{"formula": "the gas-phase dissociation ZrCl3(NiPr2)⁺ → ZrCl3 + NiPr2⁺ (rearranged)", "xc": "ωB97M-V//ωB97X-D3(BJ)", "remark": "not checked against measurements", "dissociation energy (T = 0 K) [eV]": 0.28}